crystal  system  functional  remark  result
H_i near the a-Al2O3/1L-MoS2 interface  0.4 Å into monolayer MoS2 from interface 2, bonded to 1 O in charge state +1 and to 1 Al in charge state -1  TASK  one site in one model; one charge is only metastable; not converged with the cell's size; its depth differs with its charge; the same calculation in HSE06 missed its lab check  trap level E_t(0/-1) measured from E_V of the MoS2 monolayer -0.14 eV
S at the O site near the interface of a-HfO2 on ML MoS2  0.9 Å deep in the a-HfO2 layer measured from interface 2, bonded to 3 Hf  HISS  one site in one model; a metastable level in HSE06; a nearby site is lower; a lower state of another sort isn't counted; includes a wider rearrangement of the stack; not converged with the cell's size; the same calculation in HSE06 missed its lab check  trap level E_t(+3/+2) measured from E_V of the MoS2 monolayer 0.18 eV